Within r²SCAN + T-matrix and Boltzmann transport, a cerium-on-gallium substitution in wurtzite GaN (space group P6_3mc, no. 186) (charge state +1, free-carrier scattering neglected, defect concentration 1 × 10²⁰ cm⁻³, directionally averaged) (remark: this method missed its lab check on dopants that give free carriers) is found to have a lattice thermal conductivity at 300 K with defect scattering from the mass difference only of 143 W/(m K).
A zinc-on-silicon substitution in 4H-SiC (space group P6_3mc, no. 186) (4H phase, defect on the Si h site, charge state -1, 1 unpaired spin, without free-carrier scattering, orientationally averaged) was studied in r²SCAN + T-matrix and Boltzmann transport (remark: this method missed its lab check on dopants that give free carriers; the defect's scattering is probably a little low; leaves out scattering by the defect's spin or reorientation; rough, as its electronic state depends on the k-points), where its lattice contribution to the thermal conductivity at 300 K with 1 × 10¹⁷ defects per cm³ equals 426 W/(m K), its lattice component of the thermal conductivity at 300 K with 1 × 10¹⁸ defects per cm³ equals 408 W/(m K), its 300 K lattice thermal conductivity at a defect density of 1E19 cm-3 equals 327 W/(m K) and its lattice heat conductivity for 1 × 10²⁰ defects per cubic centimetre at 300 K equals 180 W/(m K).
Within r²SCAN + T-matrix and Boltzmann transport, a platinum-on-indium substitution in bixbyite In2O3 (In site with S6 point symmetry, q = +2, N_unpaired = 1, no scattering by free carriers, 1×10²⁰ defects per cm³) (remark: this method missed its lab check on dopants that give free carriers; leaves out scattering by the defect's spin or reorientation; sensitive to a small gap between the defect's levels) is found to have a lattice thermal conductivity at 300 K with defect scattering from the mass difference only of 12.4 W/(m K).
Within HSE06 (partly with r²SCAN force constants) + T-matrix and Boltzmann transport, Ce on Ga's site in beta-Ga2O3 (space group C2/m) (octahedral Ga site, charge +1, no free-carrier scattering, averaged over directions) (remark: the same calculation in r2SCAN missed its lab check on dopants that give free carriers; the defect's scattering is probably a little low) is found to have a lattice contribution to the thermal conductivity at 300 K with 1 × 10¹⁷ defects per cm³ of 16.2 W/(m K), a lattice component of the thermal conductivity at 300 K with 1 × 10¹⁸ defects per cm³ of 16.1 W/(m K), a 300 K lattice thermal conductivity at a defect density of 1E19 cm-3 of 15.3 W/(m K), a lattice heat conductivity for 1 × 10²⁰ defects per cubic centimetre at 300 K of 11.9 W/(m K) and a κph (T = 300 K, n_def = 1 × 10²¹ cm⁻³) of 6.23 W/(m K).